Computed values

| formula | symmetry | system | theory | remark | result |
|---|---|---|---|---|---|
| a-InGaZnO (In:Ga:Zn = 5:1:3) | - | H atom (neighbours In at 1.84 Å (which has 4 O), In at 1.89 Å (5 O); nearest O at 2.56 and 2.75 Å) at an O vacancy with one H 2.5 Å away (charge -1; as H on metal; the missing O was bonded to 2 In, 1 Ga and 1 Zn; the metals nearest to the vacant site are In at 1.8 Å, In at 1.9 Å, In at 2.7 Å, In at 3.3 Å and Ga at 3.6 Å) | HSE06 on r²SCAN geometries | such values missed their lab check, which had only other elements; a learned potential made the glass; it may ionize in a larger cell; metals trap two of the electrons, and in HSE06 such forms are almost never as stable as charge +1 | quadrupole coupling C_Q of ²H 0.079 MHz; field-gradient asymmetry η 0.09 |
| Si dangling bond with three N back-bonds plus an added S atom near the interface between SiO2 and Si3N4 | - | within non-crystalline Si3N4, 6.8 Å from interface no. 1 | HSE06 | one site in one model; the passivant also bonds to other atoms | net spin moment (charge state -3) 0.00 μB; length of the S atom's shortest bond, to Si (charge state -3) 2.228 Å; intrinsic atomic orbital (IAO) charge of the S atom (charge state -3) -0.31 e |
| adsorbate-free monoclinic ZrO2(-111) surface | - | ordered monolayer of the amine C10H6F17N (R-NH2 → RNH2*, R = 1H,1H,2H,2H-perfluorodecyl), Γ = 2.25 molecules nm⁻², 1/cell | optB88-vdW on rev-vdW-DF2 geometries | this kind of calculation missed its lab check; such changes were mostly too negative | change in work function on coating (the step in the vacuum level, with no band bending) -0.63 eV |
| SiCl2SiCl3 adsorbed on the N-precovered (4.8 nm⁻²), Si-terminated (112) surface of tetragonal WSi2 | - | surface cell area 1.24 nm² | optB88-vdW//rev-vdW-DF2 | the same calculation in rev-vdW-DF2 missed its lab check on clean surfaces; the surface itself rearranges; the layer rearranges into a lower form than its reference | formation energy (against HCl(g), SiH4(g) and H2(g)) -5.50 eV |
| iridium oxide (IrO2) | P4_2/mnm | indium diffusing by the vacancy mechanism, Ir-substitutional, in a pair with V_Ir, rich limits at Δμ_i = 0 or zero vacancy formation energy, whichever is reached first, without other compounds | PBEsol on r²SCAN geometries | the same calculation in r2SCAN missed its lab check; diffusion in real samples may be far faster | activation energy of diffusion with equilibrium vacancies (Ir-rich) 7.58 eV; activation energy of diffusion with equilibrium vacancies (O-rich) 4.93 eV |
| shorted capacitor of wurtzite Al0.67Sc0.33N (0001) on Pt(111) and under W-ended WN(0001) | - | 8 cation planes thick, ordered alloy with zigzag chains of the rarer cation, fcc Pt and NiAs-type WN strained to fit the film, abrupt single-domain model, polarized away from the top interface, planes counted from the interface that the polarization points away from | r²SCAN+rVV10 | not checked against measurements | out-of-plane polar cation-anion offset in cation plane 7 0.55 Å; out-of-plane polar cation-anion offset in cation plane 8 0.60 Å |
| tellurobismuthite (Bi2Te3) | - | In_Bi defect | r²SCAN+rVV10 with HSE06 band edges | a further charge may be stable; a charge may not be stable; this method missed its lab check | highest stable charge 0.00 e; lowest stable charge -1 e |
| initially bare NbN(100), after replacing 7.7 N per nm² by 3 F each | - | reaction N(surface) + 3/2 F2(g) → 3 F(surface) + 1/2 N2(g), 0.78 nm² surface cell | RPBE//r²SCAN+rVV10 | not checked against measurements; a rebuilt layer, which a real surface needn't reach; r2SCAN+rVV10's magnetism here may be an artefact; the slab may be too thin | mean reaction energy (from zero up to this coverage) -9.82 eV |
| tetragonal rutile SnO2 | - | Hg_Sn defect, ground-state structure at each charge state q | r²SCAN | the supercell may bias an open shell's anisotropy; not checked against measurements | lowest principal value of the elastic dipole (positive if it expands the crystal) (charge -1, Fermi level at the valence band top) 8.2 eV; middle principal value of the elastic dipole (positive if it expands the crystal) (charge -1, Fermi level at the valence band top) 8.2 eV; highest principal value of the elastic dipole (positive if it expands the crystal) (charge -1, Fermi level at the valence band top) 16.4 eV |
| Mg-Ge co-doped h-BN-like AlN (12.5% Mg, 12.5% Ge of cation sites), constrained to be planar | - | fully relaxed, single Al36Mg6Ge6N48 SQS | r²SCAN | not checked against measurements | lattice constant a 3.324 Å; lattice constant c 4.210 Å |
| COOH(ads) → CO2(ads) + H(ads) on Al-terminated Ni2Al3(10-11) | - | - | harmonic transition-state theory on optB88-vdW//rev-vdW-DF2 | the same calculation in rev-vdW-DF2 missed its lab check on barriers | log10 of the forward rate constant in s⁻¹ (200 °C) 4.2; log10 of the forward rate constant in s⁻¹ (300 °C) 5.7; log10 of the forward rate constant in s⁻¹ (400 °C) 6.7; log10 of the backward rate constant in s⁻¹ (300 °C, per site at unit coverages) -3.4 |
| (0001) face of ruthenium with 25% of its hcp hollows filled by oxygen in a 2×2 superstructure | - | F atom (in F5W; bonded to W; F-W 1.83 Å; one of 2 alike) of the adsorbed product of the step WF6 → WF5* + F*, 0.99 nm⁻² coverage | r²SCAN ΔSCF on r²SCAN+rVV10 geometries | not checked against measurements; the product may have lower forms | core-level F 1s binding-energy shift (relative to F bonded to W in gaseous WF6, after adding the adsorbate-free surface's work function) -3.31 eV; initial-state part of the F 1s shift (relative to F bonded to W in gaseous WF6, after adding the adsorbate-free surface's work function) -0.63 eV; final-state (screening) part of the F 1s shift (relative to F bonded to W in gaseous WF6, after adding the adsorbate-free surface's work function) -2.68 eV |